Computed values

rev-vdW-DF2 predicts that solid-phase Sc(C₁₇H₂₉)(C₈H₈) (P21/c molecular solid, 4 f.u. in each primitive cell, hypothetical packing borrowed from the analogous yttrium compound) has a Sc-C bond length (avg.) of 2.439 Å, a shortest H···H contact between neighboring molecules of 2.04 Å, a shortest C···C contact between neighboring molecules of 3.35 Å and a shortest C···H contact between neighbouring molecules of 2.79 Å.